Compound; Space group; System; Method; Remark; Result
Zr3Al; Pm-3m; off-center Cl on Zr's site; RPBE; not checked against measurements; "ΔE_f relative to the most stable Cl site (Zr-rich limit set by E_f = 0 for a native defect) 0.57 eV; ΔE_f relative to the most stable Cl site (Al-rich limit set by E_f = 0 for a native defect) 0.00 eV; relative formation energy of Cl (most stable site = 0) at chemical potentials midway between the two limits 0.00 eV"
bare Ru(0001) slab; -; "C atom (in C6H13S; bonded to 3 H and C) of reacted HexSH (split into C6H13S (on Ru) and H (on Ru)), adsorbate coverage of 0.99 per nm²"; RPBE ΔSCF on r2SCAN+rVV10 geometries; "its lab check passed, but had no case like this; other products may be lower"; C 1s core-level binding energy (CLBE, Fermi-level reference, aligned to one measured peak) 284.46 eV